r2SCAN+rVV10 predicts that TaPdPt2 in Pmmn has a heat of formation of -0.7 eV per atom.
r2SCAN gives CaNi2Si in P63/mmc a heat of formation of -0.5 eV per atom.
HSE06 predicts that AgTa2Te4 in C2/m (non-spin-polarized) has a heat of formation of -0.4 eV per atom.
r2SCAN gives Bi4O4S3 in Amm2 a heat of formation of -0.9 eV per atom.
r2SCAN gives Ba2Sn3S8 in C2/m a heat of formation of -1.1 eV per atom.
PBE0 gives Ba16Hf7MoO32 in P4/mmm a heat of formation of -3.2 eV per atom.
HSE06 gives Y16C7PS8 in P-1 a heat of formation of -1.5 eV per atom.
HSE06+D3 predicts that Ag2GaAlSe4 in I-4 has a heat of formation of -0.6 eV per atom.